Crystal  System  Method  Remark  Net Ir growth per cycle (300 °C) [atoms/nm²]
thermal ALD of Ir on Ir(111) from IrCp(CO)2, then H2O2  doses: 10 Pa for 2 s then 100 Pa for 10 s, with 5 s purges  a mean-field microkinetic model on rev-vdW-DF2 (worse than guessing on published processes)  this model missed its lab check; the precursor already loosens a ligand as it lands; the model has no sink for the precursor's carbon, so any that stays limits growth; self-limited growth  4.9